Computed values

Formula, Space group, Theory, Remark, Result
γ-silver sulfide iodide, -, r²SCAN, -, spontaneous polarization 12.1 μC/cm²; upper limit of the energy barrier to polarisation reversal 10.2 meV per atom; upper bound to the double-well depth of the polar distortion 10.2 meV per atom; upper bound on the ideal switching field 9.1 MV/cm; nonpolar reference energy per atom above the polar state 10.2 meV per atom
orthorhombic silicon dioxide, C2221, r²SCAN, -, spontaneous polarization 0.0 μC/cm²
hexagonal LuGaO3, P63cm, r²SCAN, -, spontaneous polarization 7.9 μC/cm²; upper limit of the energy barrier to polarisation reversal 4.0 meV per atom; upper bound to the double-well depth of the polar distortion 4.0 meV per atom; upper bound on the ideal switching field 10.5 MV/cm; nonpolar reference energy per atom above the polar state 4.0 meV per atom
stillwellite-type PrGeBO5, P31, r²SCAN, 4f levels left out, spontaneous polarization 4.7 μC/cm²; upper limit of the energy barrier to polarisation reversal 9.2 meV per atom; upper bound to the double-well depth of the polar distortion 9.2 meV per atom; upper bound on the ideal switching field 42.8 MV/cm; nonpolar reference energy per atom above the polar state 9.2 meV per atom
orthorhombic aluminium titanate, Cmc21, r²SCAN, -, spontaneous polarization 42.2 μC/cm²; upper limit of the energy barrier to polarisation reversal 83.7 meV per atom; upper bound to the double-well depth of the polar distortion 83.7 meV per atom; upper bound on the ideal switching field 50.4 MV/cm; nonpolar reference energy per atom above the polar state 83.7 meV per atom
YBiNi2O6, R3, r2SCAN+U, -, spontaneous polarization 87.4 μC/cm²; upper limit of the energy barrier to polarisation reversal 221 meV per atom; upper bound to the double-well depth of the polar distortion 69.7 meV per atom; upper bound on the ideal switching field 115 MV/cm; nonpolar reference energy per atom above the polar state 69.7 meV per atom
wurtzite manganese(II) sulfide, -, r²SCAN, -, spontaneous polarization 59.5 μC/cm²; upper limit of the energy barrier to polarisation reversal 67.4 meV per atom; upper bound to the double-well depth of the polar distortion 67.4 meV per atom; upper bound on the ideal switching field 27.0 MV/cm; nonpolar reference energy per atom above the polar state 67.4 meV per atom
tetragonal Ba4As2O, I4mm, r2SCAN+rVV10, -, spontaneous polarization 9.5 μC/cm²; upper limit of the energy barrier to polarisation reversal 3.1 meV per atom; upper bound to the double-well depth of the polar distortion 3.1 meV per atom; upper bound on the ideal switching field 2.4 MV/cm; nonpolar reference energy per atom above the polar state 3.1 meV per atom